First-principles data

ωB97M-V//r2SCAN+rVV10 run on HF on 4H-SiC(0001) terminated by one OH group per surface Si atom, undissociated, 1.02 molecules/nm² (remark: not checked against measurements; an idealized termination) finished: adsorbate binding energy Eb (more negative = stronger binding) = -0.43 eV
r2SCAN+rVV10 run on SiH2(NHtBu)2 adsorbed on Ge(100)-(2×1), with one Cl on each dimer atom, coverage 0.39 per nm², intact (remark: not checked against measurements) finished: adsorbate binding energy Eb (more negative = stronger binding) = -0.49 eV
HSE06-D3//r2SCAN+rVV10 run on H2 adsorbed on a bare Si0.5Ge0.5(100) slab, p(2×2), dimers buckled, undissociated, 0.82 molecules/nm² (remark: the same calculation in r2SCAN+rVV10 missed its lab check; one random arrangement of the alloy) finished: adsorbate binding energy Eb (more negative = stronger binding) = -0.10 eV
r2SCAN+rVV10 run on SiMe3(OH) adsorbed on bare NiSi(010), in the setting Pnma, whose b is the shortest axis, undissociated, 0.89 molecules/nm² (remark: not checked against measurements; the thin slab distorts; the surface is metastable, as it has a lower form) finished: adsorbate binding energy Eb (more negative = stronger binding) = -1.35 eV
RPBE//rev-vdW-DF2 run on Al(CH2CHCH2)Cl2 adsorbed on Al/Co-terminated CoAl(110) (remark: the same calculation in rev-vdW-DF2 missed its lab check; some starts fell apart, so it may be short-lived) finished: adsorption energy ΔE_ads (exothermic negative) = -1.50 eV, formation energy relative to Al(s), CH4(g), HCl(g) and H2(g) = 0.15 eV
RPBE//rev-vdW-DF2 run on surface-bound SiFI3 on silicon-terminated NbSi2(10-12) (remark: the same calculation in rev-vdW-DF2 missed its lab check) finished: adsorption energy ΔE_ads (exothermic negative) = 0.37 eV, ΔE_form (ref. HF(g), SiH4(g), HI(g), H2(g)) = -2.44 eV
optB88-vdW//rev-vdW-DF2 run on surface-bound Co(CO)4 on silicon-terminated CoSi2(111) (remark: the same calculation in rev-vdW-DF2 missed its lab check) finished: adsorption energy ΔE_ads (exothermic negative) = -1.81 eV, formation energy relative to Co(s), CH4(g), H2O(g) and H2(g) = 6.41 eV
r2SCAN+rVV10 run on N2H4 on dehydrated amorphous SiO2 with strained, exposed Si and 1.4 free OH/nm², undissociated, 0.69 molecules/nm² (remark: this method missed its lab check; one small patch, and a learned potential made the glass; the surface is metastable, as it has a lower form) finished: adsorbate binding energy Eb (more negative = stronger binding) = -1.81 eV
rev-vdW-DF2//r2SCAN+rVV10 run on H2 on pristine hexagonal wurtzite ZnO(10-10), undissociated, 0.75 molecules/nm² finished: adsorbate binding energy Eb (more negative = stronger binding) = -0.15 eV
optB88-vdW//rev-vdW-DF2 run on H2 adsorbed on N/Ti-terminated TiN(100) (remark: the same calculation in rev-vdW-DF2 missed its lab check) finished: adsorption energy ΔE_ads (exothermic negative) = -0.13 eV
ωB97M-V//r2SCAN+rVV10 run on AsH3 adsorbate on the clean (110) face of rutile-structured TiO2, undissociated, 0.87 molecules/nm² (remark: not checked against measurements; depends on the slab's thickness) finished: adsorbate binding energy Eb (more negative = stronger binding) = -0.70 eV
rev-vdW-DF2//r2SCAN+rVV10 run on adsorbed N2 on fluorinated monoclinic-phase HfO2(001) with a bridging F density of 7.6 nm⁻², undissociated, 0.95 molecules/nm² (remark: not checked against measurements; one of several forms of this termination; the surface is metastable, as it has a lower form) finished: adsorbate binding energy Eb (more negative = stronger binding) = -0.32 eV
HSE06-D3//r2SCAN+rVV10 run on atomic F adsorbate on non-crystalline InGaZnO4 with 6.9 OH per nm², surface coverage 0.86 /nm² (remark: not checked against measurements; one small patch, and a learned potential made the glass; the surface is metastable, as it has a lower form) finished: adsorbate binding energy Eb (more negative = stronger binding) = -1.92 eV, Ead referenced to 0.5 F2 = -1.15 eV
RPBE-D3//r2SCAN+rVV10 run on N2O on an a-Al2O3 surface with an OH density of 7.2 nm⁻², undissociated, 0.90 molecules/nm² (remark: not checked against measurements; one small patch, and a learned potential made the glass; the surface is metastable, as it has a lower form) finished: adsorbate binding energy Eb (more negative = stronger binding) = -0.35 eV
r2SCAN+rVV10 run on 1,2,4-triazole adsorbed on bare Mo(110), undissociated, 0.89 molecules/nm² (remark: this method missed its lab check) finished: adsorbate binding energy Eb (more negative = stronger binding) = -2.39 eV
ωB97M-V//r2SCAN+rVV10 run on XeF2(ads) on surface-fluorinated monoclinic-phase ZrO2(-111) with 18.0 F per 100 Å², undissociated, 0.75 molecules/nm² (remark: not checked against measurements; the surface is metastable, as it has a lower form; a bond of the surface opens) finished: adsorbate binding energy Eb (more negative = stronger binding) = -1.06 eV
rev-vdW-DF2 run on H2O* on Rh(111) (remark: this method missed its lab check) finished: adsorption energy ΔE_ads (exothermic negative) = -0.50 eV
optB88-vdW//rev-vdW-DF2 run on cyclo[CH(SiH3)CHCHCHCH] adsorbed on Si-terminated C49-TiSi2(021) (axes a < c < b) (remark: the same calculation in rev-vdW-DF2 missed its lab check) finished: adsorption energy ΔE_ads (exothermic negative) = -1.50 eV, formation energy E_f with respect to gaseous SiH4, CH4 and H2 = 4.47 eV
rev-vdW-DF2//r2SCAN+rVV10 run on SiH2Cl2 on Si(111) whose top Si atoms each carry one Cl, undissociated, 0.87 molecules/nm² (remark: not checked against measurements) finished: adsorbate binding energy Eb (more negative = stronger binding) = -0.23 eV
rev-vdW-DF2 run on SiMe3(OEt) adsorbed on bare θ-TaN(0001), ending in Ta, undissociated, 1.12 molecules/nm² (remark: the same calculation in r2SCAN+rVV10 missed its lab check; the surface is metastable, as it has a lower form; at best metastable, as a reacted form is lower in r2SCAN+rVV10) finished: adsorbate binding energy Eb (more negative = stronger binding) = -0.83 eV
rev-vdW-DF2//r2SCAN+rVV10 run on adsorption structure of HCOOH on bare, non-hydroxylated β-Ga2O3(010), undissociated, 0.73 molecules/nm² (remark: the surface is metastable, as it has a lower form; at best metastable, as a reacted form is lower in r2SCAN+rVV10; a bond of the surface opens) finished: adsorbate binding energy Eb (more negative = stronger binding) = -1.87 eV
r2SCAN+rVV10//rev-vdW-DF2 run on iPr-dad adsorbed on Al/Ni-terminated NiAl(110), iPr-dad: 1,4-diisopropyl-1,4-diazabutadiene (remark: the same calculation in rev-vdW-DF2 missed its lab check) finished: adsorption energy ΔE_ads (exothermic negative) = -2.43 eV, formation energy E_f with respect to gaseous CH4, NH3 and H2 = 6.97 eV
ωB97M-V//r2SCAN+rVV10 run on BF3 adsorbed at the bare (111) facet of Cu2O, undissociated, 0.81 molecules/nm² (remark: not checked against measurements) finished: adsorbate binding energy Eb (more negative = stronger binding) = -1.59 eV
RPBE-D3//r2SCAN+rVV10 run on benzene adsorbed on a free monolayer of MoS2, undissociated, 0.72 molecules/nm² (remark: not checked against measurements) finished: adsorbate binding energy Eb (more negative = stronger binding) = -0.54 eV
vdW-DF2 run on phenol adsorbed on bare Ru(0001), undissociated, 0.99 molecules/nm² (remark: the same calculation in r2SCAN+rVV10 missed its lab check) finished: adsorbate binding energy Eb (more negative = stronger binding) = -0.84 eV
HSE06-D3//r2SCAN+rVV10 run on SiH2Cl2 adsorbate on the clean (110) face of rutile-structured SnO2, undissociated, 0.78 molecules/nm² (remark: not checked against measurements; depends on the slab's thickness; at best metastable, as a reacted form is lower in r2SCAN+rVV10) finished: adsorbate binding energy Eb (more negative = stronger binding) = -1.22 eV
HSE06-D3//r2SCAN+rVV10 run on BuNH2 adsorbed on β-Si3N4(0001) with 6.0 F and 6.0 NH per nm², undissociated, 0.67 molecules/nm² (remark: not checked against measurements) finished: adsorbate binding energy Eb (more negative = stronger binding) = -0.62 eV
ωB97M-V//r2SCAN+rVV10 run on BF3 adsorbed on hydroxylated bixbyite Y2O3(111), with 3.1 bridging OH per nm², coverage 0.52 per nm², intact (remark: not checked against measurements) finished: adsorbate binding energy Eb (more negative = stronger binding) = -3.11 eV
r2SCAN+rVV10 run on Ta(110) with adsorbed NH2 and no other surface species or termination layer, undissociated, 0.81 molecules/nm² (remark: this method missed its lab check) finished: adsorbate binding energy Eb (more negative = stronger binding) = -4.10 eV
RPBE//rev-vdW-DF2 run on NH3 adsorbed on Co/Si-terminated CoSi(100) (remark: the same calculation in rev-vdW-DF2 missed its lab check) finished: adsorption energy ΔE_ads (exothermic negative) = -0.78 eV
r2SCAN+rVV10 run on Pd(111) with adsorbed AlCl3 and no other surface species or termination layer, undissociated, 0.95 molecules/nm² (remark: this method missed its lab check; counts from the monomer, though the vapour can be largely dimers) finished: adsorbate binding energy Eb (more negative = stronger binding) = -2.35 eV
RPBE//rev-vdW-DF2 run on atomic F adsorbed on Mo/N-terminated β-Mo2N(001) (remark: the same calculation in rev-vdW-DF2 missed its lab check) finished: adsorption energy ΔE_ads (exothermic negative) = -4.89 eV, formation energy ΔEf with respect to gaseous HF and H2 = -1.21 eV